DFT results

- V_S with NH added near the interface between amorphous Al₂O₃ and monolayer MoS₂, distance to interface 1 = 1.5 Å, in 1L-MoS₂: HSE06+D3(BJ) (remark: one site in one model; shallow levels aren't counted; the passivant doesn't stay bonded at the defect) q_stable at EF = EV(monolayer MoS₂) 2 e, q_stable (EF = E_CBM of monolayer MoS₂) 0.00 e
- an O dangling bond (backed by one Si) near the interface of amorphous SiO2 on monolayer MoS2, 0.7 Å into the amorphous SiO2 from interface 2: TASK (remark: one site in one model; shallow levels aren't counted; includes a wider rearrangement of the stack; the defect moves or rebonds away from this site) q_stable at EF = EV(monolayer MoS₂) 1 e, q_stable (EF = E_CBM of monolayer MoS₂) -1 e